Calculated properties

orthorhombic PtSi (Pnma), neutral Si vacancy, under -2% of biaxial strain in the (001) plane, 32-atom cell, Pt-rich; SevenNet-l3i5 (machine-learned potential); defect formation energy: -0.72 eV
D019 Mg3Sn, neutral interstitial magnesium, 24-atom supercell, Sn-rich conditions; LDA (remark: doubtful: it includes the strain energy of another functional's geometry); defect formation energy: 1.45 eV
rhombohedral AlGaPSb (R3m), neutral gallium vacancy, -2.25% biaxial strain in the (0001) plane of the ordered structure, 28-atom supercell, referenced to the pure elements; RPBE (remark: doubtful: it includes the strain energy of another functional's geometry); defect formation energy: 1.63 eV
orthorhombic disilicon dinitride oxide (Si2N2O) (Cmc21), neutral copper interstitial, pure-element reservoirs, 30-atom supercell; PBEsol; defect formation energy: 4.10 eV
CaPbF4 (R-3m), neutral F vacancy (next to 1 Ca, 6 F and 3 Pb), under -1% of biaxial strain in the (0001) plane ({111} on the underlying cubic axes), 24-atom cell, from the pure elements; PBE; defect formation energy: 5.31 eV
KNaSbNbO6 (F-43m), neutral Na-on-Nb antisite, 40-atom cell, from the pure elements; PET-OMat-S (machine-learned potential); defect formation energy: 11.31 eV
rhombohedral ordered Sc0.5In0.5N (R-3m), neutral nitrogen vacancy, 28-atom supercell under +1.6% (0001) biaxial strain ({111} of the parent cubic lattice), pure-element chemical potentials; PBEsol; defect formation energy: 2.80 eV
Sb4S3Te3, neutral Te vacancy (site 2 of 3) in a sheet, 20-atom cell, from the pure elements; r2SCAN (remark: doubtful: it includes the strain energy of another functional's geometry); defect formation energy: 1.40 eV